Simulation summary

formula	symmetry	system	theory	result
Hg4Zn3Se2Te5	R3m	+1.6% biaxial strain in the (11-20) plane	r²SCAN	energy relative to the unstrained structure 3.724 meV/atom; direction-averaged in-plane stress σ_ip (positive for tension) 1.213 GPa
Sc2InGaN4	P3m1	+0.8% uniaxial strain along [0001]	r²SCAN	energy relative to the unstrained structure 0.226 meV/atom; uniaxial stress (tension positive) 0.872 GPa
In3GaSe3S	R3m, rhombohedral	applied [1-100]–[0001] shear of +3%	r2SCAN+D3(BJ)	energy relative to the unstrained structure 0.617 meV/atom; shear stress 0.223 GPa
zinc monoxide	R3m, rhombohedral	+4.5% strain along [0001], no Poisson relaxation	GGA-PBEsol	energy relative to the unstrained structure 14.33 meV/atom; uniaxial stress (tension positive) 9.855 GPa